Simulation summary

According to TASK, a Ge dangling bond (backed by three O) near the interface of GeO2 on Ge(110) (2.0 Å into the amorphous GeO2 from interface 2) (remark: one site in one model; shallow levels aren't counted) has a most stable defect charge state with the Fermi energy at the top of the germanium valence band of 0.00 e and a q at EF = E_CBM of Ge of -1 e.